Formula & Case & Theory & Remark & Vacuum level difference between the polar faces (positive minus negative) [eV] \\
\hline
unsupported 6-cation-layer (100) slab cleaved from ferroelectric o-Hf0.5Zr0.5O2 (Pca21) & P ∥ c, alternating Hf/Zr planes, 1 H2O(ads)/26 Å² on each face & r2SCAN on r2SCAN+rVV10 geometries & not checked against measurements; sensitive to the arrangement of H & -0.21 \\
unsupported 5-cation-layer (111) slab cleaved from ferroelectric o-ZrO2 (Pca21) & polar axis along c, 1 HCl adsorbed on each surface per 46 Å² cell & LDA on r2SCAN+rVV10 geometries & not checked against measurements; it may have no barrier to the lower form; sensitive to the arrangement of H; only metastable & -2.31 \\
unsupported 8-cation-layer (011) slab cleaved from ferroelectric o-HfO2 (Pca21) & polar axis along c, 1 H2O adsorbed on each surface per 37 Å² cell & r2SCAN+rVV10 & not checked against measurements; sensitive to the arrangement of H & -2.39 \\
isolated AlN(0001) slab of 10 cation planes built from the P6_3mc wurtzite phase & 2×2 lateral cell of 33 Å², positive face decorated with OH⁻ and negative face with H⁺, 3 per face per cell & LDA on r2SCAN+rVV10 geometries & not checked against measurements; sensitive to the arrangement of H & 2.62 \\